When WSe$_{3}$ (P6/mmm) is calculated with r2SCAN, the electronic DOS in a window of about ±0.4 eV centered on the Fermi energy is 0.673 states/eV per atom.
We ran LDA on Ni$_{5}$Co$_{4}$Fe$_{3}$ (P2/m) (sheared by +4.5% between the [001] and [010] axes) and found that its electronic DOS in a window of about ±0.4 eV centered on the Fermi energy is 1.017 states/eV per atom, its spin polarization around the Fermi energy is -31.34 % and its maximum site-projected spin moment is 2.644 μB.